Simulation summary

wurtzite GaN in P63mc, Al on Ga's site next to Mn on Ga's site, charge 0, spin 2, about Cs symmetry, nucleus: Ga with 4 N at 1.94 to 1.98 Å, 3.16 Å from the atom with the most spin by DD-PBE0 on HSE06 geometries (remark: the isotropic part lacks core polarization) → isotropic hf interaction constant a of ⁶⁹Ga 11.2 MHz, axial hyperfine coupling constant b of ⁶⁹Ga (with A∥ = a + 2b) 0.63 MHz
beta-gallium sesquioxide in C2/m, Al_Ga-Zn_Ga, charge +1, spin 1, on the Ga site with 4 O at a mean 1.84 Å and the Ga site with 6 O at a mean 2.00 Å, about C1 symmetry, nucleus: Ga with 4 O at 1.82 to 1.92 Å, 1.92 Å from the atom with the most spin by PBEsol on HSE06 geometries (remark: the isotropic part lacks core polarization) → isotropic hf interaction constant a of ⁶⁹Ga -26.5 MHz, axial hyperfine coupling constant b of ⁶⁹Ga (with A∥ = a + 2b) -0.57 MHz